Computed values

| Formula | Symmetry | Case | Functional | Remark | Result |
|---|---|---|---|---|---|
| isolated neutral Si–Ba atom pair | - | lowest electronic state found, relative to the separated-atom limit | scalar-relativistic LDA | not checked against measurements | V(r = 0.6 Å) 828.7 eV; V(r = 0.7 Å) 500.8 eV; V(r = 0.8 Å) 315.8 eV; V(r = 0.9 Å) 211.1 eV; V(r = 1 Å) 147.3 eV; V(r = 1.1 Å) 103.9 eV |
| isolated neutral Zr–Bi atom pair | - | lowest electronic state found, relative to the separated-atom limit | scalar-relativistic ωB97M-V | not checked against measurements | V(r = 0.8 Å) 757.2 eV; V(r = 0.9 Å) 468.3 eV; V(r = 1 Å) 299.9 eV |
| Si-terminated bare CoSi2(111) surface (outermost trilayer Si-Co-Si) | - | surface Co atom (bonded to H and 7 Si; 0.6 Å below the adsorbate-free surface's top heavy atom) beside reacted SiH2(NHtBu)2 (split into C8H21N2Si (on Co and Si) and H (on Co and Si)), θ = 0.91 nm⁻² | RPBE ΔSCF on r2SCAN+rVV10 geometries | its lab check passed, but had no case like this; other products may be lower | Co 2p3/2 chemical shift referenced to the substrate's own Co 2p3/2 line -0.06 eV |
| clean (110) surface of molybdenum | - | reaction [C8H17S]* + Mo(CO)6 → [C8H17S]Mo(CO)5* + CO at a full inhibitor layer of 1-octanethiol (bound by OctSH → C8H17S* + ½ H2; 5.9 per nm²), supercell area 1.54 nm², p_gas = 10 Pa | transition-state theory on rev-vdW-DF2//r2SCAN+rVV10 | not checked against measurements; a higher saddle may lie on the way; from a constrained structure, not a true saddle; other bonds change too; the top may be a constrained point on the way into the layer; with estimated vibrations | log10 of the site-normalized net reaction rate in s⁻¹ at 150 °C, with competing channels neglected -41.2; log10 of the site-normalized net reaction rate in s⁻¹ at 250 °C, with competing channels neglected -34.1; log10 of the site-normalized net reaction rate in s⁻¹ at 350 °C, with competing channels neglected -29.1 |
| bond-cleaving attack of HF, accompanied by AcOH, on the Si–N bond of the Si3N4 cluster model Si(NH2)3-NH2 in water | - | 1 M pre-complexed etchant, +3 explicit H2O, associative route | ωB97M-V/C-PCM//B3LYP-D4 | this method missed its lab check; in ωB97M-V/SMD it lies below a neighboring minimum, so is no barrier from that side | Gibbs energy ΔG of transition state 2 (transfer of hydrogen) relative to the infinitely separated reactants at 25 °C -34.0 kJ mol⁻¹; free-energy change at 25 °C on going from the isolated reactants to the third transition state (formation of the Si-O bond) -27.7 kJ mol⁻¹; TS4 Gibbs energy ΔG referenced to the separate reactants at 25 °C (transfer of hydrogen) -44.8 kJ mol⁻¹ |
| w-AlN | - | Al vacancy defect (v(Al)), overall spin moment 1 μB when the defect charge is -2, 0 μB when it is -3, metastable arrangement when it is -2 | HSE06 hybrid DFT | such values missed their lab check | emission linewidth at 0 K for electron capture by the -2 charge state 0.57 eV |
| bare beta-Ga2O3(010) | - | reaction GaCl3(CO)2* + 3 H* (on O) → Ga vacancy holding 3 H + GaCl3(CO)2(g) at a top Ga atom (originally bonded to 3 O), simulation cell with a 1.37 nm² cross-section parallel to the surface | RPBE//r2SCAN+rVV10 | not checked against measurements; a state may be metastable; the surface is metastable, as it has a lower form | desorption energy of the etching product 0.71 eV |
| amorphous InGaZnO4 of low density (5.53 g/cm³) | - | O atom (bonded to 2 In and 1 Zn at 1.94 to 2.11 Å), defect-free, quenched sample 7 | r2SCAN with semicore states | such values missed their lab check; a learned potential made the glass; the sign means little, as η is near 1 | C_Q(¹⁷O) -3.26 MHz |
| RhSi | P2_13 | Rh antisite on the Si site (Rh(Si)) | RPBE + dilute-defect thermodynamics | not checked against measurements | effective defect formation energy E_f,eff from the local Arrhenius slope of concentration at 300 °C, stoichiometric compound 1.90 eV; effective defect formation energy E_f,eff from the local Arrhenius slope of concentration at 300 °C, off-stoichiometric with 0.2 at.% excess Rh -0.11 eV; effective defect formation energy E_f,eff from the local Arrhenius slope of concentration at 300 °C, off-stoichiometric with 0.2 at.% excess Si 3.94 eV |
| O vacancy holding two H in amorphous In-Ga-Zn oxide (In:Ga:Zn = 2:1:3) | - | averaged across sites | r2SCAN meta-GGA | a learned potential made the glass; not checked against measurements; the RPA puts such levels lower in energy | (+2/0) CTL below the CBM -0.87 eV; Ec − E(+2/0), both charge states taken after any downhill hop -0.85 eV |
| coincidence interface of Mo(110) with Ti-terminated TiN(111) | - | 14:13 coincidence cell, rotation angle 0.8°, TiN strained by 0.2% and -2.7% | r2SCAN meta-GGA | this method missed its lab check; an idealized interface | thermodynamic work of adhesion 5.09 J m⁻² |
| V adatom on the Al-terminated (001) surface of tetragonal Al3V (Strukturbericht D0_22) | - | bulk-terminated, minimum-surface-energy termination | DFT (PBEsol) | not checked against measurements; its lowest form is V on Al's site plus Al adatom; uses lower magnetic states in which it wasn't relaxed; this ideal face wouldn't be stable in equilibrium | effective formation energy at 300 °C relative to the stoichiometric bulk crystal 1.17 eV |
| Ge(OH)3-NHGe(OH)3 + H2O2 reaction (aq, Ge–N cleavage, O–O retained, cluster model of oxidized Ge nitride surface) | - | microsolvated by 3 extra waters, 1 mol/L etchant, associative route | ωB97M-V/C-PCM//B3LYP-D4 | this method missed its lab check | ΔG‡ at 25 °C (maximum rise in G from the reactants or any prior minimum) 62.9 kJ mol⁻¹; log10 of the Eyring rate constant per bond (s⁻¹) at 25 °C and 1 M etchant 1.8 |
| Al3Ti | I4/mmm | V_Al–C complex, minimum-energy Al position, C coordination: 2 Ti + 3 Al | r2SCAN meta-GGA | - | Bader charge on C -2.55 e; Bader atomic volume of carbon 17.8 Å³ |
| single W atom on freestanding monolayer 1H-MoS2 with one Mo and three adjacent S atoms removed from the upper face | - | - | RPBE on r2SCAN+rVV10 geometries | the same calculation in r2SCAN+rVV10 missed its lab check | −ΔE_ads at the most stable site, relative to the free atom 8.49 eV; transition-state energy for penetration relative to the free atom -8.12 eV; energy of the lowest-energy site referenced to the adatom on the pristine sheet -7.19 eV; saddle-point energy for permeation through the sheet, relative to an adatom on the pristine sheet -6.82 eV |
| Σ3 (110)/(114)[1-10] ATGB in CsCl-type RhAl | - | - | LAK + Landauer transport | the same calculation in r2SCAN missed its lab check on pure metals' clean boundaries | specific resistance (resistance × area) 4.46 fΩ m²; mean probability of electron backscattering into the (110) grain for incidence from that grain 63.4 %; mean probability of electron backscattering into the (114) grain for incidence from that grain 66.5 %; Landauer conductance per unit cross-sectional area 0.1458 ×10¹⁵ S/m² |
| gas-phase abstraction Ru(C2H5)Cp(CO)2 + CH3 → Ru(C2H4)Cp(CO)2 + CH4 | - | - | transition-state theory with Eckart tunneling on PBE0-D3(BJ)//ωB97X-D3(BJ) | not checked against measurements | log10 of the high-pressure-limit rate constant (cm³ molecule⁻¹ s⁻¹) at 100 °C -16.2; log10 of the high-pressure-limit rate constant (cm³ molecule⁻¹ s⁻¹) at 200 °C -15.7; log10 of the high-pressure-limit rate constant (cm³ molecule⁻¹ s⁻¹) at 300 °C -15.3; log10 of the high-pressure-limit rate constant (cm³ molecule⁻¹ s⁻¹) at 400 °C -14.9 |
| polar orthorhombic HfO2 (space group 29) with cation-site Cr at 6.25% and compensating O vacancies on 1.56% of the O sublattice | - | fully relaxed, single Hf30Cr2O63 SQS | DFT-LDA | not checked against measurements | average high-frequency dielectric constant ε∞ 5.28 |
| α-Si3N4 | P31c | As substituting for N (As(N)), Wyckoff 6c, CN = 3 (Si), d_avg = 1.73 Å | DD-RSH-CAM | the carriers may be the host's own; a charge may not be stable | (+4/+2) CTL above the VBM 0.54 eV; (+4/+2) CTL below the CBM 6.71 eV |
| AlMe3 adsorbed on the bare (110) surface of NiAl | - | molecular adsorption, coverage 1.08 nm⁻² | r2SCAN+rVV10 | this method missed its lab check | adsorption energy with respect to half a free trimethylaluminum dimer -0.50 eV |
| isolated neutral Zn–Tc atom pair | - | lowest electronic state found, relative to the separated-atom limit | scalar-relativistic ωB97M-V | not checked against measurements | V(r = 2.2 Å) 0.544 eV; V(r = 2.4 Å) 0.019 eV |
| N replacing O, plus added H, near the interface of an amorphous HfO2 layer on amorphous InGaZn4O7 | - | at a depth of 2.7 Å in amorphous InGaZn4O7 from interface 1 | HISS | one site in one model; a metastable level in HSE06; the passivant doesn't stay bonded at the defect; includes a wider rearrangement of the stack; its depth differs with its charge; the same calculation in HSE06 missed its lab check | (+2/+1) charge transition level above the VBM of amorphous InGaZn4O7 1.55 eV |
| AlTi2C | P6_3/mmc | vacancy-mediated Ru diffusion, substitutional on the Al site, paired with V_Al | r2SCAN meta-GGA | not checked against measurements | binding energy of the solute–vacancy pair (positive values mean binding) 0.28 eV |
| gas-phase dissociative electron attachment e⁻ + Ga(MeCp)Me2 → Ga(MeCp)Me⁻ (rearranged) + CH3 | - | - | B2GP-PLYP-D3(BJ)//ωB97X-D3(BJ) | not checked against measurements | thermochemical onset at 0 K 1.50 eV |